Computed values

tetragonal (P42/nmc) Hf0.5Zr0.5O2 with Y on 12.5% of the cation sites, Ge on 6.25% of the cation sites and compensating vacancies on 3.12% of the O sites, stress-free, one quasi-random Hf13Zr13Y4Ge2O62 cell by r2SCAN (remark: not checked against measurements; the tetragonal cell is distorted, and is tetragonal only on average) => one third of the trace of the optical dielectric tensor 4.70
first intermediate in the aqueous cleavage of the Ge-O bond of Ge(OH)F2-OGe(OH)3 (a cluster model of GeO2) by acid hydrolysis with H3O⁺, 3 further explicit waters, etchant at 1 mol/L, associative path; at this point: adduct by ωB97M-V/SMD//B3LYP-D4 => Wiberg bond order (WBO) of the germanium–oxygen bond to the leaving group 0.73, intrinsic atomic orbital partial charge on the central germanium atom 1.86 e, leaving O atom charge (IAO) -0.92 e
the gas-phase reaction [ScCl3]2 → 2 ScCl3 by a collision-limit estimate on r2SCAN-D4//PBE0-D3(BJ) (remark: not checked against measurements) => common logarithm of an upper bound on the high-pressure-limit rate constant in s⁻¹ at 200 °C -3.1, common logarithm of an upper bound on the high-pressure-limit rate constant in s⁻¹ at 300 °C 0.7, common logarithm of an upper bound on the high-pressure-limit rate constant in s⁻¹ at 400 °C 3.4
gaseous ScCp2, name: bis(cyclopentadienyl)scandium by PBE0-D3(BJ)//ωB97X-D3(BJ) (remark: not checked against measurements) => vertical ionization energy 5.27 eV, adiabatic ionization potential 5.16 eV
reaction Rh(CH3CH(CH2)CH3)(CO)2* → Rh(CH3C(CH2)CH3)(CO)2* + H* on Al/Rh-terminated RhAl(110) by rev-vdW-DF2 (remark: this method missed its lab check; the barrier may be too low, as DFT didn't follow the whole path) => intrinsic activation energy of the surface step, from the adsorbed reactant 0.28 eV
the aqueous oxidation of the Si-Ge bond of Si(GeH3)(OH)2-GeH3 (a cluster model of SiGe) by ClO⁻, 3 further explicit waters, etchant at 1 mol/L, multistep oxidation by ωB97M-V/C-PCM//B3LYP-D4 (remark: this method missed its lab check; the change with temperature is unreliable; ωB97M-V's barriers for Ge and SiGe are far above those from measured etch rates) => log10 of the Eyring rate constant per bond (s⁻¹) at 80 °C and 1 M etchant 5.5
a-SiO₂ (4.1 OH/nm²), reaction O-[C6H15Si]* + MoCl5 → O-MoCl4* + [C6H15Si]Cl at a full inhibitor layer of (tert-butyl)(dimethylamino)dimethylsilane (bound by SiMe2(tBu)(NMe2) + H* → SiC6H15* + C2H7N; 2.1 per nm²), less one molecule per cell,, cell footprint 1.45 nm², gas pressure set to 10 Pa by transition-state theory on HSE06-D3(BJ)//r2SCAN+rVV10 (remark: not checked against measurements; one patch of a glass that a learned potential made; the slab has a lower form; with estimated vibrations) => log10 of the net rate per site in s⁻¹ at 250 °C, ignoring competing reactions -11.5, log10 of the net rate per site in s⁻¹ at 400 °C, ignoring competing reactions -9.1, log10 of the net rate per site in s⁻¹ at 550 °C, ignoring competing reactions -7.6
the reaction SiCl2F2* → SiClF2* + Cl* on Si-terminated C54-TiSi2(111) by rev-vdW-DF2 => length of the breaking Si-Cl bond in the transition state 2.26 Å, rigid-slab imaginary frequency at the first-order saddle point, given as a positive number 47 cm-1, net atomic Bader charges summed over the adsorbate in the transition state -0.41 e, ZPE correction to the forward barrier -0.03 eV
P21/c HfO₂ with 3.12% of the cations replaced by Mg, charge-balanced by O vacancies at 1.56% site concentration, epitaxial constraint: polar phase (001), biaxial strain -3%, orientation of lowest energy for this phase, 1 SQS, Hf₃₁MgO₆₃ by HSE06 on r2SCAN+rVV10 geometries (remark: not checked against measurements) => theoretical bandgap energy (counting any defect levels) 5.57 eV
c-[C(C(CH₃)₂)CHCHC(CH₂)CHCH]* → c-[C(C(CH₂)(CH₃))CHCHC(CH₂)CHCH]* + H* on Ru(0001) by rev-vdW-DF2 => length of the breaking C-H bond in the transition state 1.42 Å, rigid-slab imaginary frequency at the first-order saddle point, given as a positive number 806 cm-1, net atomic Bader charges summed over the adsorbate in the transition state -0.57 e, ZPE correction to the forward barrier -0.12 eV
P21/c ZrO₂ with 6.25% of the cations replaced by In, charge-balanced by O vacancies at 1.56% site concentration, epitaxial constraint: polar phase (001), biaxial strain 0%, orientation of lowest energy for this phase, 1 SQS, Zr₃₀In₂O₆₃ by LDA (remark: not checked against measurements) => shortest lattice parameter of the pseudocubic cell 5.025 Å, length of the middle pseudocubic axis 5.212 Å, longest pseudocubic lattice parameter 5.250 Å
(001)-oriented polar orthorhombic Hf₀.₅Zr₀.₅O₂ (space group Pca2_1) between short-circuited (110)-oriented tungsten electrodes, 8 cation planes thick, ordered alloy, bcc W strained to fit the film, abrupt single-domain model, polarization counted from cubic fluorite, with Ti in place of all the outermost cations at its top interface by TASK on r2SCAN+rVV10 geometries (remark: not checked against measurements; such voltages were far off in lab checks, mostly with the wrong sign) => (φ_n^top − φ_n^bottom)/e at zero displacement field 0.11 V